Simulation summary

According to r2SCAN, InN (F-43m) (+2.25% shear strain between [110] and [001]) has an energy relative to the unstrained structure of 2.020 meV atom⁻¹ and a shearing stress (τ) of 1.868 GPa.
According to SevenNet-l3i5 (machine-learned potential), InLu5N6 (C2/m) has a mean atomic volume of 13 Å³ per atom.